DFT results

We ran DD-PBE0 on one hydrogen atom at an oxygen vacancy site in amorphous InGaZnO4 with a low density of 4.75 g/cm³ (EF at the CBM, chemical potentials referenced to ½O2 and ½H2) (remark: a learned potential made the glass; not checked against measurements; some of its traps are shallow in r2SCAN, and may ionise in a larger cell) and found that its SD of E_form over sites (charge state -1) is 0.54 eV.